DFT results

According to PBE, ε-Cu₃Sn [Pmmn, No. 59] (remark: doubtful: it includes the strain energy of another functional's geometry) has an energy of formation of 0.06 eV per atom. In the lab, it shows a formation enthalpy of -32.8 kJ/mol (orthorhombic Cu3Ti type).
At the SCAN level, SnBi₂Se₃ [Immm, No. 71] (remark: doubtful: it includes the strain energy of another functional's geometry) shows an energy of formation of -0.16 eV per atom.
According to SCAN, ordered Na₀.₅Li₀.₅Se [P3m1, No. 156] (remark: doubtful: it includes the strain energy of another functional's geometry) has an energy of formation of -0.97 eV per atom.
According to optB88-vdW, TaSe₂ [P6₃/mmc, No. 194] (remark: doubtful: it includes the strain energy of another functional's geometry) has an energy of formation of -0.82 eV per atom.